Simulation summary

| compound | symmetry | system | theory | remark | result | expt. |
|---|---|---|---|---|---|---|
| La-Ru-In compound LaRuIn5 | P4/mmm | - | GGA-PBEsol | - | formation energy -0.35 eV per atom | - |
| LiBeSb | P63mc | - | GGA-PBEsol | - | formation energy -0.28 eV per atom | - |
| HfZrN2O | I4mm | - | GGA-PBEsol | - | formation energy -2.27 eV per atom | - |
| tungsten vanadium boride (W2VB4) | Immm | - | optB88-vdW | doubtful: it includes the strain energy of another functional's geometry | formation energy -0.47 eV per atom | - |
| InGa3P2As2 | Cm | - | PET-OMAD-S (machine-learned potential) | - | volume 22.7 Å³ per atom | - |
| lead cadmium zinc selenide (PbCd3Zn2Se6) | Cm | - | WC | doubtful: it includes the strain energy of another functional's geometry | formation energy -0.52 eV per atom | - |
| Sc-Zr-Zn compound Sc2ZrZn | P4mm | - | GGA-PBEsol | - | resistivity times mean free path, ρλ (mean over directions) 14.27 10⁻¹⁶ Ω m²; resistivity times mean free path, ρλ (in the basal plane) 13.13 10⁻¹⁶ Ω m²; resistivity times mean free path, ρλ (along c) 17.27 10⁻¹⁶ Ω m²; Poisson's ratio (Hill average) 0.311; longitudinal speed of sound in a polycrystal 4.832 km/s; transverse speed of sound in a polycrystal 2.532 km/s | - |
| HgZn3Se2Te2 | R3m | -1% uniaxial strain along [1-100] | r2SCAN+D3(BJ) | - | volume 26.6 Å³ per atom | - |
| Tl2H2I3Br | Fmm2 | +0.5% equibiaxial strain in (001) | GGA-PBEsol | - | computed band gap 1.71 eV | - |
| Sn3SiGe4 | Amm2 | - | HSE | without LO-TO splitting | highest zone-center phonon frequency 351 cm⁻¹ | - |
| Li3CrMo2O6 | C2/m | - | PBEsol+DMFT | not the ground state | largest lasting moment of a d shell in the paramagnet 2.386 μB; largest instantaneous moment of a d shell 2.652 μB | - |
| Y-Ru-Ga compound YRuGa5 | P4/mmm | - | PBEsol+DMFT | - | largest lasting moment of a d shell in the paramagnet 0.038 μB; largest instantaneous moment of a d shell 1.427 μB; mass enhancement of the quasiparticles 1.047 | - |
| CaHg4S3Te2 | R3m | - | r2SCAN+rVV10 | - | formation energy -0.42 eV per atom | - |
| Ge2SnSi5 | Cm | - | r²SCAN | - | volume 23.7 Å³ per atom | - |
| HfZrCN | P4/mmm | - | HSE | - | computed band gap 0.00 eV | - |
| Ga6BAs7 | R3m | - | N12 | - | volume 21.2 Å³ per atom | - |
| Mn-Fe-Rh compound MnFe2Rh | I4/mmm | - | BEEF-vdW | doubtful: it relaxed to a cell whose proportions differ from the given one's by over 8% | formation energy 0.07 eV per atom | - |
| Au2InAlSe4 | I-4 | - | GGA-PBEsol | - | formation energy -0.34 eV per atom | - |
| AlB3P2Sb2 | Cmm2 | under 3 GPa | HSE | without LO-TO splitting | highest zone-center phonon frequency 666 cm⁻¹ | - |
| Ti-Ni compound TiNi2 | Fd-3m | +1.6% axial strain along [001] at fixed cross-section | PET-OMAD-S (machine-learned potential) | - | energy relative to the unstrained cell 2.536 meV/atom; uniaxial stress, positive in tension 4.160 GPa | - |
| LuAlO3 | R32 | - | PET-OMAD-S (machine-learned potential) | - | mean lattice thermal conductivity at 300 K 2.820 W/(m K); lattice thermal conductivity across the c axis at 300 K 2.421 W/(m K); lattice thermal conductivity along the c axis at 300 K 3.618 W/(m K); mean lattice thermal conductivity at 300 K with a single isotope of each element 2.820 W/(m K) | LuAlO3 (perovskite, Pnma): thermal conductivity = 11 W/(m K) (single crystal, undoped, approximate literature average), thermal conductivity = 11 W/(m K) (single crystal, 298 K, undoped, approximate average of literature data) |
| Sc2HfSe4 | Cmmm | on the lattice of Sc2HfS4 | SevenNet-0 (machine-learned potential) | - | lowest optical phonon at the zone centre (negative if imaginary) 59.38 cm⁻¹ | - |
| magnesium scandium gallium sulfide (MgScGaS4) | Imma | - | HSE | - | computed smallest direct gap 1.397 eV | - |
| PtSiS | Pca21 | - | GGA-PBEsol | - | hole mass (harmonic mean over directions) 0.389 m_e; shear modulus (Hill average) 89.15 GPa; Young's modulus (Hill average) 226.7 GPa; Poisson's ratio (Hill average) 0.272; longitudinal speed of sound in a polycrystal 5.673 km/s | - |
| Ni-Al compound Ni5Al | Cmmm | -3% uniaxial strain parallel to [001] | r²SCAN | - | lattice constant a 3.565 Å; lattice constant b 10.64 Å; lattice constant c 3.399 Å; density 8.258 g/cm³; mean distance to the nearest neighbour 2.442 Å; shortest distance from Ni to its first shell of neighbours 2.433 Å | - |
| niobium hydride (Nb2H) | C2/m | - | HSE | without LO-TO splitting | highest zone-center phonon frequency 1899 cm⁻¹ | - |
| TlSe3Cl | R3m | - | GGA-PBEsol | - | computed band gap 0.78 eV | - |
| InGa2AlSb4 | I-4 | - | r²SCAN | - | formation energy -0.23 eV per atom | - |
| Mg3ZnCd | Cm | - | PET-MAD-S 1.6 (machine-learned potential) | - | volume 20.7 Å³ per atom | - |
| Mg4GeSe5 | I4/m | - | MS2 | doubtful: the cell's symmetry or starting geometry may have kept it from a lower structure | computed smallest direct gap 1.420 eV | - |
| Nb-Fe-Re compound Nb10FeRe | I4/mmm | - | r²SCAN | - | lowest optical phonon at the zone centre (negative if imaginary) 72.12 cm⁻¹ | - |
| calcium magnesium germanide (CaMgGe) | P63mc | - | HSE | doubtful: it includes the strain energy of another functional's geometry | formation energy -0.53 eV per atom | - |